Simulation summary

## monoclinic CaGa<sub>4</sub>O<sub>7</sub> (C2/c), point defect Ti<sub>Ga</sub> (site 2 of 2), 1 out of 8
DFT (PBEsol) results
remark: doubtful
substitution energy: -1.79 eV

## trigonal Ce<sub>2</sub>O<sub>2</sub>S (P-3m1)
PBEsol+SOC results
magnetic moment: 0.38 μB/atom

## orthorhombic silver antimony sulfide (Pnma)
DFT-LDA results
electron effective mass: 0.34 m_e

## tetragonal Cs<sub>3</sub>H<sub>2</sub>F(100) surface (I4/mmm), thickness t = 10.8 Å
r2SCAN meta-GGA results
ionization potential: 2.93 eV

## MgMoO4 (C2/c)
rVV10 results
remark: doubtful
hole mass (harmonic mean over directions): 1.450 m_e

## tetragonal TiPd<sub>3</sub> (I4/mmm), point defect Cu<sub>Pd</sub> (site 2 of 2), 1 out of 24
HSE12 results
density of states within about 0.4 eV of the Fermi level: 0.279 states/eV per atom

## trigonal ordered Sc<sub>0.125</sub>In<sub>0.375</sub>Al<sub>0.5</sub>N (P3m1), point defect Cd<sub>Al</sub> (site 2 of 4), dopant: Cd, 8.33%
DFT (PBEsol) results
remark: doubtful
net spin moment of the cell: 0.496 μB
largest spin moment on one atom: 0.054 μB

## monoclinic Ca<sub>2</sub>CuS<sub>3</sub> (C2/m)
MACE-MPA-0 (machine-learned potential) results
volume: 21.2 Å³/atom

## rhombohedral InAl<sub>6</sub>Sb<sub>7</sub> (R3m), neutral point defect V<sub>Al</sub> (site 6 of 6), 42-atom cell, chemical potentials of the pure elements
r2SCAN+D3(BJ)-ATM results
remark: doubtful: it includes the strain energy of another functional's geometry
formation energy: 3.08 eV

## HfZrTi2N4 (R-3m)
DFT (PBEsol) results
formation energy: -1.88 eV/atom

## trigonal PdPtGe(11-20) surface (P3m1), thickness t = 6.1 Å
DFT (PBEsol) results
density of states within about 0.2 eV of the Fermi level: 0.619 states/eV per atom

## tetragonal aluminum antimonide(110) surface (P4<sub>2</sub>/mnm), thickness t = 13.3 Å
DFT-LDA results
ionization potential: 5.10 eV
observed: AlSb (F-43m): ionisation energy = 5.22 eV (single crystal, (110) face, 2e+17 carriers per cm³, 300 K, p-type, photoemission threshold)